HSE06 on r2SCAN geometries predicts that an O atom (bonded to 2 Ga and 2 Zn; 3.22 Å from the defect) at an O vacancy (charge +2; the missing O was bonded to 2 In, 1 Ga and 1 Zn; nearest metals In at 2.3 Å, Zn at 2.4 Å, In at 2.4 Å, Ga at 2.7 Å and Zn at 3.2 Å) in InGaZnO4 (amorphous, quench rate = 3 K/ps) (remark: such values missed their lab check; a learned potential made the glass) has a ¹⁷O quadrupolar coupling constant C_Q of 1.90 MHz.